Computed values

SnGeSi10 (Pmm2, No. 25), P_Si center (site 8 of 10), 1/20 substitution by DFT (LDA) (remark: doubtful: it includes the strain energy of another functional's geometry) → substitutional energy 0.06 eV
FeSn2 (I4/mcm), Ir substituting for Fe, 1 in 8 by PET-OMat-S (machine-learned potential) (remark: not the ground state) → substitutional energy -0.57 eV
ScAgSe2 (P-421m, No. 113), neutral V_Sc center, 32-atom host supercell, chemical potentials taken from the elemental phases by DFT-PBEsol → formation energy E_f 5.78 eV
SiSb2Te4 (R-3m, No. 166), freestanding sheet, 1-layer-thick film by optPBE-vdW → cleavage energy Ecl 0.31 J m⁻²
La7Ni16 (Fmm2, No. 42), Pd_Ni center (6-fold site), 1/32 substitution by r2SCAN+rVV10 → substitutional energy -0.72 eV
AgHg2BSe4 (I-4, No. 82), (100) slab, 14.4 Å thick film by DFT (LDA) → electron affinity 5.29 eV
Sn2SSe3 (P2/m), sheet, 1 layer by r2SCAN+D3(BJ) → heat of formation -0.39 eV atom⁻¹
Sr3STeSe (P2/m, No. 10) by GLLB-SC → hole effective mass (harmonic mean over directions) 0.554 m0